First-principles data

[PBEsol] MoPt2-type Ni₂V(001), thickness t = 7.4 Å: work function Φ = 4.5 eV
[PBE] AlInMgO₄ in R3m, rhombohedral: unit-cell edge length a = 3.316 Å, unit-cell edge length c = 25.41 Å, crystallographic density Dx = 4.738 g/cm³, mean nearest-neighbour distance = 1.961 Å, shortest interatomic distance d_min = 1.872 Å
[PBE] Bi₃SbTe₆, 2D sheet: unit-cell edge length a = 4.396 Å, lattice parameter b = 7.626 Å, mean nearest-neighbour distance = 3.083 Å, vertical height h between the lowest and highest atoms = 7.555 Å, mean separation ⟨d⟩ between bismuth and its 6 closest neighbors = 3.179 Å
[PBEsol] beryllium(11-20) in P6₃/mmc, hexagonal, thickness t = 3.4 Å: DOS near EF (about ±0.2 eV) = 0.160 states/eV per atom
[LDA] Ti₅HfN₆ in P2/m, monoclinic, W_{Ti} defect (site 3 of 3), with 20% tungsten: DOS near EF (about ±0.4 eV) = 0.379 states/eV per atom
[revPBE+D3(BJ)] SnSiS₂Se₂ in Pm, monoclinic, 2D sheet, 1L nanosheet: calculated energy band gap = 0.2 eV
[HSE06@PBE] ZnHgBeTe₃(010) in Cm, monoclinic, thickness t = 4.3 Å: electron affinity χ = 3.1 eV
[HSE06@PBE] rock-salt barium oxide in Fm-3m, cubic: calculated energy band gap = 3.4 eV; vs observed: band gap = 3.98 eV (NaCl structure, 2 K, direct, at X)